First-principles data

Calculations on wz-AlN:Be,Hf with 25% Be and 25% Hf as percentages of all cation sites (fully relaxed Al24Be12Hf12N48 supercell, one special quasi-random structure) with r2SCAN+rVV10 yield a mean Bader charge on Hf atoms of 2.35 e.

With r2SCAN+rVV10, we obtain for polar orthorhombic (Pca21) HfO2 with N on 3.12% of the anion sites and compensating vacancies on 1.56% of the O sites (clamped to the polar phase's (111) plane at -2% biaxial strain, in its own lowest orientation, Hf32O61N2 cell) a mean Bader charge on Hf atoms of 2.71 e, a mean Bader charge on O atoms of -1.36 e and a mean Bader charge on N atoms of -1.73 e.

Calculations on polar o-phase (Pca21) Hf0.5Zr0.5O2 containing uncompensated O vacancies at a site concentration of 3.12% (lattice-matched to the polar phase's (001) plane under -2% biaxial strain, own minimum-energy orientation, cation disorder from a single Hf16Zr16O62 SQS) with r2SCAN+rVV10 yield a mean Bader charge on Hf atoms of 2.71 e, a mean Bader charge on Zr atoms of 2.55 e and a mean Bader charge on O atoms of -1.36 e.